| formula | space group | system | functional | remark | result |
|---|---|---|---|---|---|
| trigonal CrKS2O8 | P-3 | Cl incorporated on the O sublattice (4-fold site), site fraction 1/24 | DD-r2SCANH | - | computed widest gap near the Fermi level 3.971 eV; computed gap between filled and empty levels 3.971 eV; net spin moment of the cell 10 μB; largest spin moment on one atom 2.643 μB |
| monoclinic Pd2Sc2Ge(110) surface | C2/c | film 9.5 angstroms in thickness | PBEsol | - | work function 3.13 eV |
| orthorhombic ZnBeS2 | Pmn2_1 | - | PBEsol+D3 | - | electron effective mass 0.39 electron masses |
| tetragonal In3Pd4Hf(100) surface | I4/mmm | film 6.9 angstroms in thickness | PBEsol | - | density of states within about 0.2 eV of the Fermi level 0.447 states/eV per atom |
| orthorhombic Ca3SiO | Imma | - | revTPSS | doubtful: it includes the strain energy of another functional's geometry | formation energy -1.54 eV per atom |
| MnFe4 | I4/mmm | (001) surface, 7.0 Å film | PBEsol | - | surface energy 3.01 J/m² |
| trigonal In3CuAg4(11-20) surface | P3m1 | film 7.7 angstroms in thickness | HSE06 | - | work function 4.05 eV |
| Pd5Sn7 | I4mm | neutral O interstitial, 36-atom cell | r2SCAN | - | density of states within about 0.4 eV of the Fermi level 0.332 states/eV per atom |
| Cu2ZnSnO4 | C2/m | Cd substituting for Zn, 1 in 4 | TPSSh | - | computed widest gap near the Fermi level 1.211 eV; computed gap between filled and empty levels 1.211 eV |
| orthorhombic ordered In0.8Ga0.2P0.8Sb0.2(010) surface | Imm2 | film 4.2 angstroms in thickness | HSE06 | - | electron affinity 3.70 eV |
| tetragonal Ir2SrGe2 | I4/mmm | Pt incorporated on the Ir sublattice, site fraction 1/10 | PBEsol | - | density of states within about 0.4 eV of the Fermi level 0.306 states/eV per atom |
| rhombohedral HfSrP2 | R3m | Ge incorporated on the P sublattice (6-fold site), site fraction 1/14 | r2SCAN | - | lattice constant a 3.888 Å; lattice constant c 21.22 Å; mean distance from the doped site to its 6 nearest neighbours 2.873 Å; change in volume per atom 0.644 % |
| rhombohedral ordered AlP0.5As0.5 | R-3m | neutral antisite As on the Al sublattice (next to 6 As), 32-atom host supercell, chemical potentials taken from the elemental phases | HSE06 | doubtful: it includes the strain energy of another functional's geometry | formation energy 1.01 eV |
| rhombohedral TiHf6N7 | R-3 | neutral native N interstitial, simulation box of 28 atoms | r2SCAN | - | density of states within about 0.4 eV of the Fermi level 0.277 states/eV per atom |
| tetragonal Cu6AgIr | P4/mmm | Cd incorporated on the Ag sublattice, site fraction 1/4 | r2SCAN | - | density of states within about 0.4 eV of the Fermi level 0.523 states/eV per atom |
| orthorhombic Zn2Cd2La4Sb3PO4 | Fmm2 | - | PBEsol | - | mean distance from P to its 4 nearest neighbours 2.594 Å |
| monoclinic Mo5Ta3C4N4 | Cm | - | r2SCAN | - | lattice constant a 10.09 Å; lattice constant b 5.862 Å; lattice constant c 5.722 Å |
| trigonal ScMgSe2 | P-3m1 | neutral Se monovacancy (next to 6 Mg), 36-atom host supercell, chemical potentials taken from the elemental phases | r2SCAN | - | formation energy 4.43 eV |
| Rb2PdBrCl2I | Amm2 | - | rMGGAC | doubtful | hole mass (harmonic mean over directions) 2.437 m_e |
| trigonal HgNaCsF6(11-20) surface | P312 | film 5.9 angstroms in thickness | HSE06 | doubtful: this k-mesh is coarse for a metal | electron affinity 8.01 eV |
| hexagonal Co6HfSi6(10-11) surface | P6/mmm | film 3.7 angstroms in thickness | PBEsol | - | density of states within about 0.2 eV of the Fermi level 0.967 states/eV per atom |
| orthorhombic ordered K0.5Li0.5CuCl2 | I222 | neutral Cl monovacancy, 32-atom host supercell, chemical potentials taken from the elemental phases | MS1 | doubtful: it includes the strain energy of another functional's geometry | formation energy 3.99 eV |
| orthorhombic Al2CuAgSe4 | Amm2 | - | B1WC | - | volume 22.5 Å³ per atom |
| cubic AuMoTi2(110) surface | Fm-3m | film 8.9 angstroms in thickness | r2SCAN+SOC | - | density of states within about 0.2 eV of the Fermi level 0.837 states/eV per atom |